Simulation summary

PBEsol on HSE06 geometries predicts that the complex formed by interstitial O and Ga-site Al in beta-Ga₂O₃ (charge -1, spin 1/2, on the Ga site with 6 O at a mean 2.00 Å, about C1 symmetry, nucleus: Ga with 6 O at 1.93 to 2.19 Å, 2.49 Å from the atom with the most spin) (remark: this charge is never the stable one) has a ⁶⁹Ga quadrupolar coupling constant C_Q of 22.5 MHz and a spin-up minus spin-down electron count in the atom's Voronoi cell of -0.004 electrons.

r²SCAN on HSE06 geometries predicts that the complex formed by interstitial H and N-site P in wurtzite GaN (charge 0, spin 1/2, about Cs symmetry, nucleus: Ga with 4 N at 1.91 to 1.96 Å, 4.21 Å from the atom with the most spin, mean of 2 alike) (remark: this charge is never the stable one) has a ⁶⁹Ga quadrupolar coupling constant C_Q of 6.42 MHz and a spin-up minus spin-down electron count in the atom's Voronoi cell of 0.005 electrons.

DFT-HSE06 gives Ga-site Au in InGaZnO₄ in P2/m, #10 (Ga and Zn ordered in rows, charge +1, spin 1/2, about Cs symmetry, nucleus: Ga with 5 O at 1.89 to 2.10 Å, 2.1 Å from the atom with the most spin) a ⁶⁹Ga quadrupolar coupling constant C_Q of 19.6 MHz, an EFG asymmetry parameter η of 0.08, a spin-up minus spin-down electron count in the atom's Voronoi cell of -0.005 electrons, a s-projected spin magnetization within the atom's PAW sphere of -0.002 electrons and a site-projected net spin of p character (PAW sphere) of -0.004 electrons.